DFT results

With BLYP, we obtain for LaScTa2O8 (Cm) (under uniaxial strain of -1% in the [100] direction) (remark: doubtful) a reciprocal of the direction-averaged inverse hole effective mass of 3.889 m₀.